DFT results

[r²SCAN] tetragonal Ta3VPd4 (space group I4mm): mass per unit volume = 13.33 g/cm3, ⟨dNN⟩ = 2.662 Å, cell parameter a = 4.590 Å, lattice constant c = 12.05 Å, average distance between Ta and its 14 nearest neighbours = 2.937 Å, average distance between V and its 14 nearest neighbours = 2.927 Å
[GGA-PBEsol] monoclinic NaCN (space group Cc): mass per unit volume = 1.678 g/cm3, ⟨dNN⟩ = 1.606 Å, b lattice parameter = 3.797 Å, ⟨d⟩ from the Na site to its 6 NNs = 2.602 Å; vs experiment: NaCN (Fm-3m): density 1.6 g/cm³ (298 K)
[r²SCAN] tetragonal YLu3Co4C4 (space group I-42m): mass per unit volume = 8.611 g/cm3, ⟨dNN⟩ = 2.017 Å, cell parameter a = 5.095 Å, lattice constant c = 13.34 Å, average distance between Y and its 4 nearest neighbours = 2.490 Å, average distance between Lu and its 4 nearest neighbours = 2.443 Å
[r²SCAN] orthorhombic ordered In0.5Al0.5Sb (space group Pmm2): mass per unit volume = 4.962 g/cm3, ⟨dNN⟩ = 2.735 Å, cell parameter a = 4.501 Å, b lattice parameter = 4.501 Å, lattice constant c = 19.10 Å, ⟨d⟩ from the Sb site to its 4 NNs = 2.757 Å